At the r2SCAN ΔSCF level, a Zn atom (with a share of the trapped electrons; neighbours O at 1.95, 1.97 and 2.02 Å; nearest metal Ga at 2.54 Å; 1.49 Å from the defect) at an O vacancy (charge 0; the missing O was bonded to 1 In, 1 Ga and 2 Zn; nearest metals Ga at 1.5 Å, Zn at 1.5 Å, In at 2.2 Å, Zn at 2.5 Å and Zn at 3.6 Å) in non-crystalline InGaZnO₄ formed by cooling at 3 kelvin per picosecond (remark: not checked against measurements; a learned potential made the glass) shows a core-level Zn 2p binding-energy shift (relative to its element's mean in the defect-free film) of 0.03 eV.